First-principles data

copper manganese protactinium oxide (CuMnPa2O8) (P1)
functional: DFT-HSE06
computed least direct gap: 2.94 eV
computed band gap with spin-orbit coupling: 2.77 eV

barium calcium copper silicide (BaCaCu2Si2) (P-3m1)
functional: DFT-r2SCAN
permittivity at 633 nm (ε1): -5.8
permittivity at 633 nm (ε2): 10

Ca-Zn-In compound Ca2Zn6In (P-3m1)
functional: DFT-r2SCAN
quadrupole coupling size (Zn): 5.57 MHz
highest NQR line (Zn): 1.66 MHz
field gradient Vzz (In): 4.30 ×10²¹ V/m²
field gradient's asymmetry (In): 0.00
quadrupole coupling size (In): 80.3 MHz
highest NQR line (In): 13.4 MHz

Mn-Co-Zn compound MnCoZn (P3m1)
functional: DFT-r2SCAN
magnetisation: 1.57 T
spin polarisation at Fermi level: -56 %